crystal	space group	system	method	remark	result
Ca2BeZn3P4	C2/m, No. 12	-	DFT-r2SCAN	-	shear modulus 53 GPa; Young's modulus 129 GPa
Pd3Pb3Bi4	I422, No. 97	no spin	r2SCAN+rVV10	-	density 11.97 g/cm³; cohesive energy 3.45 eV/atom; states at Fermi level 0.424 per eV per atom
CuCdGeO4	P4122	-	r2SCANh	-	formation energy -1.36 eV/atom
Li6ThZr2N6	P-31m, No. 162	-	DFT-HSE06	-	calculated band gap 3.05 eV
RbTlPdI4(112) surface	P4/mmm, No. 123	against: TiO2	band alignment (HSE06, as a correction to r2SCAN+rVV10)	about 1.2 eV less on a face of like energy	barrier for holes from rutile TiO2 by HSE06 -2.12 eV; limiting barrier from rutile TiO2 by HSE06 -2.12 eV
Cs3InI4	Im-3m, No. 229	-	r2SCAN+rVV10	-	volume 44.2 Å³/atom
Co4Ge3As(011) surface	Pm, No. 6	-	DFT-r2SCAN	-	surface energy 1.55 J/m2
Ag2CdSnSe2S2(11-1) surface	P2/m, No. 10	-	the study of adsorption in HSE06+D4 (starting from r2SCAN+rVV10's structures)	-	adsorption energy of O by HSE06+D4 1.77 eV; adsorption energy of S by HSE06+D4 0.34 eV; adsorption energy of O less that of S by HSE06+D4 1.43 eV